1. monoclinic HfO2 (space group P21/c), Si on Hf's site, charge -2, no free-carrier scattering, 1e20 defects/cm³: PBEsol (partly with r2SCAN force constants) + T-matrix and Boltzmann transport (remark: the same calculation in r2SCAN missed its lab check on dopants that give free carriers; the defect's scattering is probably a little low; the host's anharmonic force constants fit less well than usual) mean phonon relaxation rate due to defect scattering at 1.5 THz 5.0 ns⁻¹, mean phonon relaxation rate due to defect scattering at 2 THz 17 ns⁻¹, mean phonon relaxation rate due to defect scattering at 3 THz 48 ns⁻¹, mean phonon relaxation rate due to defect scattering at 4 THz 73 ns⁻¹, mean phonon relaxation rate due to defect scattering at 6 THz 91 ns⁻¹, mean phonon relaxation rate due to defect scattering at 8 THz 110 ns⁻¹
2. Mg_Ga-H complex near the a-Al2O3/a-InGaZnO4 interface, 2.3 Å into the amorphous InGaZnO4 from interface 1: HSE06 (remark: one site in one model; includes a wider rearrangement of the stack; this method missed its lab check) E(+2/0) − EV, with EV of amorphous InGaZnO4 1.29 eV
3. β-trisilicon tetranitride (space group P63/m), Ir_i, in its lowest form at each charge: DD-r2SCAN (remark: not checked against measurements) trace of the relaxation volume tensor for q = -1, EF at the VBM 4.7 Å³, relaxation volume at charge -1, Fermi level at the bottom of the conduction band 2.4 Å³, dΔE_f/dε for (001) in-plane biaxial strain (positive in tension), q = -1, εF = 0 at the VBM -54 meV/%, strain derivative of the defect formation energy for uniaxial stress along [100] (tensile strain positive), charge state -1, EF at the VBM, minimum over defect orientations -164 meV/%, max. dE_f/dε over orientations (uniaxial stress ∥ [100], tensile ε > 0, q = -1, EF = E_VBM) 113 meV/%
4. gas-phase reaction InMe2(OtBu) → InMe(OtBu) + Me: CCSD(T)//PBE0-D3(BJ) (remark: not checked against measurements) DH_298 (bond dissociation enthalpy) 258.3 kJ mol⁻¹
5. H adatom adjacent to a vacant W site in suspended monolayer 2H-WS2: rev-vdW-DF2 favored charge state with the Fermi energy at the gap centre 0.00 e
6. hcp Ru(0001) / Mo-terminated A15 Mo3Si(001) junction, listed from the bottom up, matched at 15:4 surface cells, strained by up to 1.1%, each crystal's close-packed rows turned from the last one's by 14°: PBEsol + Landauer transport (remark: the same calculation in r2SCAN missed its lab check on sharp joins of pure metals; an idealized interface; may not be converged) Sharvin-corrected specific resistance 1.25 fΩ m², mean probability of electron backscattering into the lower Ru for incidence from that side 72.5 %, mean R for electrons entering the interface from the upper Mo3Si 42.0 %, ballistic Landauer conductance per unit area 0.4599 ×10¹⁵ S/m²
7. ZB gallium monoarsenide, I_As: HSE06 + a hydrogenic model with r2SCAN's band mass (remark: spin-orbit coupling matters here, and is left out) transition level ε(2+/+) measured from the VBM 1.33 eV, transition level ε(2+/+) measured down from the CBM 0.02 eV, transition level ε(+/0) measured from the VBM 1.36 eV, transition level ε(+/0) measured down from the CBM 0.00 eV
8. tetragonal (P42/nmc) ZrO2 with V on 12.5% of the cation sites and compensating vacancies on 3.12% of the cation sites, stress-free, one quasi-random Zr27V4O64 cell: r2SCAN+rVV10 (remark: this method missed its lab check; the tetragonal cell is distorted, and is tetragonal only on average) mean strain-clamped static permittivity, electronic plus ionic 30.3, lowest principal clamped static permittivity ε^S 21.0, middle principal static relative permittivity at fixed strain 32.7, highest principal static k value at fixed strain 37.3
9. Zr(NEtMe)4 adsorbed on fluorinated β-Ga2O3(010), with 2.9 terminal F and 8.7 bridging F per nm², coverage 0.49 per nm², intact: rev-vdW-DF2//r2SCAN+rVV10 (remark: not checked against measurements; the surface is metastable, as it has a lower form; a bond of the surface opens) E_slab+ads − E_slab − E_ads,free -3.02 eV
10. gas-phase reaction Al(hfac)Cl2 → Al(CF3C(O)CHCO)Cl2 + CF3, hfac: hexafluoroacetylacetonate: a collision-limit estimate on CCSD(T)//PBE0-D3(BJ) with Lindemann falloff (remark: not checked against measurements) log10 of an upper bound on the rate constant in s⁻¹ at 300 °C, in 100 Pa of N2 -15.6
11. bulk SnO2 (P42/mnm) in which Nb substitutes for 4.17 mol% of the Sn (dopant density 1.1×10²¹ cm⁻³), periodic array of neutral dopants, at the undoped r2SCAN lattice, no spin-orbit coupling: HSE06 on r2SCAN geometries (remark: not checked against measurements) mean energy of the lowest majority-spin Nb d level in the conduction band (above the valence band edge) 2.94 eV, bottom of the lowest majority-spin Nb d level in the conduction band (above the valence band edge) 2.93 eV, top of the lowest majority-spin Nb d level in the conduction band (above the valence band edge) 2.94 eV, occupancy of the lowest majority-spin Nb d level in the conduction band 100 %, share on Nb of the lowest majority-spin Nb d level in the conduction band 76 %
12. In-Ga-Zn oxide (amorphous, 1:3:6 metal atomic ratio), O atom (bonded to 1 Ga and 2 Zn; 3.68 Å from the defect) at interstitial H (charge -1; as a hydroxyl; nearest metals Zn at 2.4 Å, Zn at 2.4 Å, Zn at 2.6 Å, Ga at 2.7 Å and Ga at 2.8 Å): r²SCAN (remark: not checked against measurements; a learned potential made the glass; metals trap two of the electrons, and in HSE06 such forms are almost never as stable as charge +1; includes a lasting rearrangement of the glass; without the cell's charged background, about 0.2 eV higher per unit of positive charge; with the core hole its sign may differ) initial-state oxygen 1s core-electron binding energy minus its mean value in the film without defects 0.31 eV, initial-state ΔBE(O 1s) vs. the same atom without the defect -0.03 eV
13. gas-phase reaction Ag(OMe) → AgH + HCHO: ωB97M(2)//PBE0-D3(BJ) (remark: not checked against measurements) ΔH_rxn at 298 K 41.2 kJ mol⁻¹
14. theta-Al2O3 (001) slab model (space group C2/m, 6 cation layers, no substrate), indexed on a 11.8 × 2.9 × 5.6 Å cell, bare: r2SCAN+rVV10 (remark: not checked against measurements; it may have no barrier to the lower form; only metastable) average surface M–O_2c bond length 1.73 angstrom, average Bader charge of 2-fold coordinated surface O -1.61 e, average surface M–O_3c bond length 1.86 angstrom, average Bader charge of 3-fold coordinated surface O -1.68 e
15. a bilayer of α-In2Se3 (fourfold side down) on α-In2Se3 (fourfold side up) sliding from AcBbA BcCaB to AcBbA CaAbC stacking, at +1% biaxial strain, sites lettered from the bottom, anions in capitals: rev-vdW-DF2 (remark: not checked against measurements) C11 component of the monolayer's 2D stiffness tensor 61.9 N/m, C12 component of the monolayer's 2D stiffness tensor 23.3 N/m
16. Ag (metallic silver) (space group Fm-3m), kink site on a step edge running along [011] on the (100) face, unreconstructed, from the vicinal (29 -5 3) surface with kinks 11.5 Å apart and terraces 10.4 Å wide: PBEsol E_kink(unrelaxed) − E_kink(relaxed) 29 meV, excess broken bonds per kink over a straight step (bond length ≤ 3.44 Å) 1